Computed values

With HSE06+D3(BJ), we obtain for an interstitial H atom close to the interface of amorphous HfO2 with single-layer WS2 (interface 2, 0.4 Å deep in monolayer WS2, binds 1 O when in charge state +1 and 1 Hf when in charge state -1) (remark: one site in one model; one charge is only metastable; this method missed its lab check) an E(+1/0) − E_v, 1L-WS2 of 4.25 eV, an E_CBM(monolayer WS2) − ε(+1/0) of -2.19 eV, a thermodynamic charge-state transition energy (+1/0) measured from the valence band top of amorphous HfO2 of 5.60 eV, an E_c − E(+1/0), amorphous HfO2 of -0.05 eV, an E(+1/-1) − E_v, 1L-WS2 of 2.72 eV and an E_CBM(monolayer WS2) − ε(+1/-1) of -0.65 eV.
Calculations on CdTe [F-43m] (in uniaxial strain normal to (100), lateral lattice held) with DFT-r2SCAN (remark: not checked against measurements; approximate; only a few wavevectors were tested) yield a σ_true at first loss of stability (by phonon softening) of 9.44 GPa and a tensile ε_eng at instability onset of 26.0 %.
Calculations on interstitial H in amorphous Sn-Zn oxide (Sn:Zn = 1:1) with HSE06 (relaxed in HSE06) (remark: a learned potential made the glass; not checked against measurements) yield a σ of the lowest one-hop proton barrier to another O over sites, charge +1 of 0.23 eV.
Calculations on the reaction NMe2* + H* → HNMe2 (ligand's removal by adsorbed hydrogen; following HNMe2 → NMe2* + H*) on clean Ta(110) (1.23 nm² surface cell) with transition-state theory on RPBE//r²SCAN+rVV10 (remark: not checked against measurements) yield a log10 of the rate constant in s⁻¹ at 100 °C of -6.3, a log10 of the rate constant in s⁻¹ at 200 °C of -2.0, a log10 of the rate constant in s⁻¹ at 300 °C of 0.8 and a log10 of the rate constant in s⁻¹ at 400 °C of 2.8.